Crystal  Space group  Functional  ⟨d⟩ from the Rb site to its 7 NNs [Å]
RbSeO2F  P21/m  DFT-HSE06  3.024